Computed values

With rev-vdW-DF2, we obtain for SiF4 adsorbed on bare Ta(110) (coverage 0.81 per nm², reacted: split into SiF3 (on Ta) and F (on Ta), 1 Si-F bond opened) (remark: the same calculation in r2SCAN+rVV10 missed its lab check; other products may be lower) an adsorption energy of the reacted state relative to the gas-phase molecule (negative if exothermic) of -1.75 eV. Calculations on an O atom (bonded to 1 Ga and 3 Zn; 3.61 Å from the defect) at an O vacancy with one H 2.9 Å away (charge -1; as H on metal; the missing O was bonded to 1 Ga and 2 Zn; the metals nearest to the vacant site are Ga at 1.5 Å, Zn at 1.7 Å, Zn at 1.8 Å, Zn at 2.7 Å and Ga at 3.3 Å) in amorphous In-Ga-Zn oxide (In:Ga:Zn = 1:3:6) with DFT-r2SCAN (remark: not checked against measurements; a learned potential made the glass; metals trap two of the electrons, and in HSE06 such forms are almost never as stable as charge +1; without the cell's charged background, about 0.2 eV higher per unit of positive charge; with the core hole its sign may differ) yield an O 1s BE shift (initial state only) vs. mean O BE of the defect-free film of -0.23 eV and a defect-induced initial-state shift in the O 1s binding energy of the same atom of -0.06 eV. Calculations on CH4 on η2-CuAl(001) with mixed Al/Cu termination (cell axes ordered b < c < a) with rev-vdW-DF2 yield a change in zero-point energy upon adsorption of 0.02 eV, a sum of net atomic Bader charges over the adsorbate of -0.03 e, a Δφ on adsorption at 1.23 nm² per adsorbate of -0.05 eV and a harmonic ν_max of the adsorbate of 3057 cm⁻¹. With PW6B95-D3(BJ)//ωB97X-D3(BJ), we obtain for the post-reaction complex of the ligand exchange MoF6 + GeH4 → MoHF5 + GeH3F in the gas phase (singlet spin state) (remark: not checked against measurements) an enthalpy at 298 K with respect to the infinitely separated reactants of 22.1 kJ mol⁻¹.